compound; symmetry; functional; V/N [Å³/atom]
monoclinic LiBiCl₄; P2/c; r2SCAN+rVV10; 24.7
cubic Sc₂CuGa; Fm-3m; r2SCAN; 17.9
trigonal Ti₄MoSb; P-3m1; r2SCAN; 17.2
tetragonal SrCd₄O₅; I4/m; r2SCAN; 13.8